DFT results

Calculations on the aqueous cleavage of the Si-C bond of Si(OH)3-C≡CH (a cluster model of a low-k film, as made or after a plasma) by HF2⁻ (associative attack at 1 molar etchant, with 3 more water molecules included explicitly) with r²SCAN-D4/SMD//B3LYP-D4 (remark: this method missed its lab check; B3LYP-D4 and ωB97M-V disagree, so the saddle may be misplaced) yield a Gibbs energy barrier at 25 °C (largest rise from the reactants or any minimum reached first) of 53.7 kJ/mol and a log10 of the Eyring rate per bond in s⁻¹ (25 °C, 1 mol/L of etchant) of 3.4.
Calculations on a T-phase (P42/nmc) ZrO$_2$ (001) film with 6 layers of metal ions and vacuum on both sides (indexed with a = 3.6 Å, b = 3.6 Å, c = 5.2 Å, coverage of 1 H$_2$O per 26 Å² on each surface) with PBEsol on r²SCAN+rVV10 geometries (remark: not checked against measurements) yield an energy of the crystal that it was cut from relative to the bulk monoclinic (P21/c) phase of 78.7 meV per cation.
With rev-vdW-DF2//r²SCAN+rVV10, we obtain for the reaction H* + H* → H2(g) (recombinative desorption) at two neighbouring top atoms (Ge-H and Ge-H) on hydrogen-covered silicon (111) surface (slab model with a 1.15 nm² lateral cell) (remark: not checked against measurements) a reaction energy (to the separated products) of 1.66 eV, a reaction energy (to the adsorbed products, before desorption) of 1.60 eV and a desorption energy of the gaseous product of 0.07 eV.
With HSE06 hybrid DFT, we obtain for a Ga vacancy defect next to Ga-site Ti in beta-Ga$_2$O$_3$ in #12 (charge 0, spin 1, on the Ga site with 4 O at a mean 1.84 Å and the Ga site with 4 O at a mean 1.84 Å, about C2h symmetry, nucleus: Ga with 4 O at 1.83 to 1.88 Å, 3.25 Å from the atom with the most spin, mean of 4 alike) (remark: the isotropic part lacks core polarization) an isotropic ⁶⁹Ga hyperfine coupling a of -1.54 MHz and an axial ⁶⁹Ga hyperfine coupling b (A∥ = a + 2b) of 0.20 MHz.
Calculations on diffusion of interstitial H in cubic Au in #225 (highest saddle point along the three-dimensional migration path, H with 4 Au in its first coordination shell) with r2SCAN meta-GGA yield a vibrational energy ħω of H in the fixed host (lower of two modes across the path) of 80 meV and a vibrational energy ħω of H in the fixed host (higher of two modes across the path) of 104 meV.
Calculations on a Ga atom (bonded to 4 O at 1.83 to 1.87 Å) (the lower in coupling of 2 such) in a-InGaZnO$_4$ (low density, 4.75 g/cc) (defect-free quenched configuration #5) with HSE06 on r²SCAN geometries (remark: such values missed their lab check; a learned potential made the glass) yield a quadrupole coupling C_Q of ⁷¹Ga of -10.5 MHz.
With ωB97M-V//ωB97X-D3(BJ), we obtain for the gas-phase dissociation SnCl(NH2)⁻ → Sn(NH2) + Cl⁻ (remark: not checked against measurements) a dissociation energy at 0 K of 1.37 eV.
Calculations on a bismuth adatom on tungsten (110) (not reacted with the substrate) with DFT (PBEsol) (remark: the same calculation in r2SCAN+rVV10 missed its lab check) yield a binding energy against the free atom (positive if bound) of 4.64 eV.